Simulation summary

Compound	Symmetry	Theory	Result
intermetallic Sc2Cu3Ag	P4mm, #99	r²SCAN	average volume per atom 15.8 Å³/atom
Ca2IrSi2	P4/mbm	r²SCAN	real part of the relative permittivity at 633 nm 8.4; Im(ε) at 633 nm 13